DFT results

HSE06 run on AgGeF₆ [P1̄, triclinic] finished: computed band gap Eg = 3.02 eV
r2SCAN+U run on hafnon (HfSiO₄) finished: computed band gap Eg = 6.00 eV; vs experiment: HfSiO4 (amorphous): band gap 6.0 eV
HSE06 run on Ca2ZrO4 [Pbam] finished: computed band gap Eg = 5.47 eV
r2SCAN run on BaAg₃Al₂ [P6/mmm, hexagonal] finished: computed band gap Eg = 0.00 eV